First-principles data

* CsAgZnCl5 (C2/c): HSE06 hybrid DFT calculated band-gap energy 1.36 eV
* CaCu2Sb2Yb (P-3m1, #164): HSE06 hybrid DFT calculated band-gap energy 0.00 eV
* AgFeLa3 (C2/m, #12): r2SCAN meta-GGA calculated band-gap energy 0.00 eV
* N4Nb2Y (Cmcm, #63): r2SCAN meta-GGA calculated band-gap energy 0.00 eV